1. KNbO₃ perovskite, (110) film at -2% biaxial strain, space group Amm2: r²SCAN+rVV10 (remark: not checked against measurements) mean bond distance around K 2.803 angstrom, shortest K–ligand distance 2.757 angstrom, effective coordination number (ECoN) of K 11.8, maximum displacement d_max of K from its ideal site 0.10 angstrom, mean bond distance around Nb 1.961 angstrom, shortest Nb–ligand distance 1.880 angstrom
2. 8-formula-unit perovskite BaTiO₃ supercell with 2 K for Ba and 2 Nb for Ti, one quasi-random cell, stress-free, space group Cm: r²SCAN+rVV10 (remark: not checked against measurements) mean bond distance around K 2.847 angstrom, shortest K–ligand distance 2.802 angstrom, effective coordination number (ECoN) of K 11.9, maximum displacement d_max of K from its ideal site 0.08 angstrom, mean bond distance around Ba 2.825 angstrom, shortest Ba–ligand distance 2.722 angstrom